Computed values

crystal & system & functional & remark & result \\
\hline
single Sc-for-Ir substitution 4.4 Å under the mixed Al–Ir termination of IrAl(110) & - & r2SCAN+rVV10 on rescaled rev-vdW-DF2 geometries & the same calculation in rev-vdW-DF2 missed its lab check on pure metals & energy to replace one iridium atom with scandium using the elemental solids as reservoirs 1.55 eV \\
substitutional Mg on the Ta site 3.7 Å below the N-terminated ε-TaN(10-11) surface & - & r2SCAN+rVV10 on rescaled rev-vdW-DF2 geometries & the same calculation in rev-vdW-DF2 missed its lab check on pure metals & energy to replace one tantalum atom with magnesium using the elemental solids as reservoirs 1.32 eV \\
substitutional In at a top-layer Co site of the Co/Si-terminated CoSi2(110) surface & indium relaxes away from the ideal site & r2SCAN+rVV10 on rescaled rev-vdW-DF2 geometries & the same calculation in rev-vdW-DF2 missed its lab check on pure metals & reaction energy for substituting In for Co, consuming InH3(g) and releasing 3/2 H2(g) and ferromagnetic Co(s) -1.55 eV; ΔE_seg (this site minus the equivalent site at 3.8 Å depth) -3.31 eV \\
substitutional Rh at a site 0.7 Å below the Ru(10-10) surface & - & r2SCAN+rVV10 on rescaled rev-vdW-DF2 geometries & the same calculation in rev-vdW-DF2 missed its lab check on pure metals & energy to replace one ruthenium atom with rhodium using the elemental solids as reservoirs -0.14 eV; ΔE_seg (this site minus the equivalent site at 4.6 Å depth) -0.08 eV \\
Sc in place of one Si atom in the top plane of the Si/Ti-terminated C54-TiSi2(131) surface & axes a < b < c & r2SCAN+rVV10 on rescaled rev-vdW-DF2 geometries & the same calculation in rev-vdW-DF2 missed its lab check on pure metals & energy to replace one silicon atom with scandium using the elemental solids as reservoirs 0.66 eV; ΔE_seg (this site minus the equivalent site at 4.6 Å depth) -0.40 eV \\
Nb in place of one Pd atom 1.9 Å below the Pd(100) surface & - & r2SCAN+rVV10 on rescaled rev-vdW-DF2 geometries & the same calculation in rev-vdW-DF2 missed its lab check on pure metals & energy to replace one palladium atom with niobium using the elemental solids as reservoirs -3.19 eV; ΔE_seg (this site minus the equivalent site at 3.9 Å depth) -0.21 eV \\
TiN(100) surface with one Ti atom 4.2 Å below it replaced by Rh & - & BEEF-vdW on rescaled rev-vdW-DF2 geometries & the same calculation in rev-vdW-DF2 missed its lab check on pure metals & energy to replace one titanium atom with rhodium using the elemental solids as reservoirs 5.55 eV \\
Y on Hf's site in amorphous Hf41Si11N48 & mean over sites & RPBE on r2SCAN geometries & not checked against measurements; a learned potential made the glass & substitution energy with bulk Y and bulk Hf as reference states -0.20 eV \\
Rh_Al defect 4.1 Å beneath the Al/Co-terminated (110) surface of CoAl & - & BEEF-vdW on rescaled rev-vdW-DF2 geometries & the same calculation in rev-vdW-DF2 missed its lab check on pure metals & energy to replace one aluminum atom with rhodium using the elemental solids as reservoirs 2.18 eV \\
Ag in place of one Si atom 0.7 Å below the Si/Ti-terminated TiSi(210) surface & axes b < c < a & RPBE on rescaled rev-vdW-DF2 geometries & the same calculation in rev-vdW-DF2 missed its lab check on pure metals & energy to replace one silicon atom with silver using the elemental solids as reservoirs 2.36 eV; ΔE_seg (this site minus the equivalent site at 5.0 Å depth) -0.10 eV \\
W atom occupying an Cu site in amorphous Cu50Zr50 & unweighted average over sites & RPBE on r2SCAN geometries & not checked against measurements; a learned potential made the glass & substitution energy with bulk W and bulk Cu as reference states 1.09 eV \\
substitutional Ag at a site 2.5 Å below the Mo(111) surface & - & r2SCAN+rVV10 on rescaled rev-vdW-DF2 geometries & the same calculation in rev-vdW-DF2 missed its lab check on pure metals & energy to replace one molybdenum atom with silver using the elemental solids as reservoirs 2.39 eV; ΔE_seg (this site minus the equivalent site at 5.2 Å depth) 0.04 eV \\
Sn_Si defect 2.6 Å beneath the Si/Ti-terminated (0001) surface of Ti5Si3 & - & BEEF-vdW on rescaled rev-vdW-DF2 geometries & the same calculation in rev-vdW-DF2 missed its lab check on pure metals & substitution energy referenced to solid α-Sn and solid Si 1.65 eV; ΔE_seg (this site minus the equivalent site at 5.1 Å depth) -0.04 eV \\
Zr atom occupying an Ta site in amorphous Cu50Ta50 & unweighted average over sites & RPBE on r2SCAN geometries & not checked against measurements; a learned potential made the glass; only 2 sites gave a value & substitution energy with bulk Zr and bulk Ta as reference states -0.03 eV \\
In in place of one Ni atom 4.3 Å below the Al-terminated NiAl(100) surface & - & r2SCAN+rVV10 on rescaled rev-vdW-DF2 geometries & the same calculation in rev-vdW-DF2 missed its lab check on pure metals; the clean slab may be magnetic & reaction energy for substituting In for Ni, consuming InH3(g) and releasing 3/2 H2(g) and ferromagnetic Ni(s) 1.21 eV \\
Sb atom occupying an Ti site in amorphous TiB2 & unweighted average over sites & DFT-r2SCAN & not checked against measurements; a learned potential made the glass & substitution energy with bulk Sb and bulk Ti as reference states 5.14 eV \\
B atom occupying an Ti site in amorphous Ti35Al15N50 & unweighted average over sites & PBEsol on r2SCAN geometries & not checked against measurements; a learned potential made the glass & substitution energy with bulk B and bulk Ti as reference states 2.57 eV \\
In on Pd's site in amorphous Pd80Si20 & mean over sites & DFT-r2SCAN & not checked against measurements; a learned potential made the glass & substitution energy with bulk In and bulk Pd as reference states -0.19 eV \\
Sb_Mo in MoSi2(10-11) (hexagonal, Si termination, site depth 4.6 Å) & - & BEEF-vdW on rescaled rev-vdW-DF2 geometries & the same calculation in rev-vdW-DF2 missed its lab check on pure metals & ΔE_sub (Sb from SbH3(g) − 3/2 H2(g), Mo to Mo(s)) 4.63 eV \\
Pd in place of one Si atom 1.5 Å below the Si-terminated IrSi(011) surface & axes b < a < c & rev-vdW-DF2 & this method missed its lab check on pure metals; a whole plane shifted sideways, so it may depend on the slab's size & energy to replace one silicon atom with palladium using the elemental solids as reservoirs 2.62 eV \\
indium replacing one silicon atom in the topmost atomic plane of the nickel/silicon-terminated (010) surface of NiSi & lattice constants ordered b < a < c & r2SCAN+rVV10 on rescaled rev-vdW-DF2 geometries & the same calculation in rev-vdW-DF2 missed its lab check on pure metals & ΔE_sub (In from InH3(g) − 3/2 H2(g), Si to Si(s)) -2.36 eV; ΔE_seg (this site minus the equivalent site at 5.0 Å depth) -1.72 eV \\
Bi on Ru's site in amorphous Ru80P20 & mean over sites & DFT-r2SCAN & not checked against measurements; a learned potential made the glass & substitution energy with bulk Bi and bulk Ru as reference states 1.56 eV \\
Zn atom occupying an Ta site in amorphous Ta40W35Si25 & unweighted average over sites & PBEsol on r2SCAN geometries & not checked against measurements; a learned potential made the glass; only 2 sites gave a value & substitution energy with bulk Zn and bulk Ta as reference states 1.03 eV \\
Zr-doped Cu(100) (one substitutional Zr in the topmost layer) & - & BEEF-vdW on rescaled rev-vdW-DF2 geometries & the same calculation in rev-vdW-DF2 missed its lab check on pure metals & energy to replace one copper atom with zirconium using the elemental solids as reservoirs 0.53 eV; ΔE_seg (this site minus the equivalent site at 5.4 Å depth) 0.22 eV \\
Ir substituting for one Si atom at a depth of 4.2 Å in Si-terminated TaSi2(10-12) & - & BEEF-vdW on rescaled rev-vdW-DF2 geometries & the same calculation in rev-vdW-DF2 missed its lab check on pure metals & energy to replace one silicon atom with iridium using the elemental solids as reservoirs 1.26 eV \\
Re atom occupying an Ni site in amorphous Ni60Nb40 & unweighted average over sites & RPBE on r2SCAN geometries & not checked against measurements; a learned potential made the glass; only 2 sites gave a value & substitution energy with bulk Re and bulk Ni as reference states 0.73 eV \\
substitutional Pd at a site 4.4 Å below the W(110) surface & - & BEEF-vdW on rescaled rev-vdW-DF2 geometries & the same calculation in rev-vdW-DF2 missed its lab check on pure metals & energy to replace one tungsten atom with palladium using the elemental solids as reservoirs 1.34 eV \\
Sn in place of one Si atom in the top plane of the Si-terminated ZrSi2(021) surface & axes c < a < b & BEEF-vdW on rescaled rev-vdW-DF2 geometries & the same calculation in rev-vdW-DF2 missed its lab check on pure metals & substitution energy referenced to solid α-Sn and solid Si -0.23 eV; ΔE_seg (this site minus the equivalent site at 5.6 Å depth) -1.71 eV \\
substitutional Nb at a site 2.2 Å below the Rh(111) surface & - & r2SCAN+rVV10 on rescaled rev-vdW-DF2 geometries & the same calculation in rev-vdW-DF2 missed its lab check on pure metals; the slab may have a lower magnetic state & energy to replace one rhodium atom with niobium using the elemental solids as reservoirs -2.59 eV; ΔE_seg (this site minus the equivalent site at 4.3 Å depth) -0.60 eV \\
substitutional Nb at a site 4.5 Å below the Ti(0001) surface & - & r2SCAN+rVV10 on rescaled rev-vdW-DF2 geometries & the same calculation in rev-vdW-DF2 missed its lab check on pure metals; magnetic, but relaxed without spin & energy to replace one titanium atom with niobium using the elemental solids as reservoirs 0.34 eV \\
Bi atom occupying an Ta site in amorphous TaC & unweighted average over sites & RPBE on r2SCAN geometries & not checked against measurements; a learned potential made the glass & substitution energy with bulk Bi and bulk Ta as reference states 4.87 eV \\
In atom occupying an W site in amorphous Ta40W35Si25 & unweighted average over sites & RPBE on r2SCAN geometries & not checked against measurements; a learned potential made the glass; only 2 sites gave a value & substitution energy with bulk In and bulk W as reference states 1.44 eV \\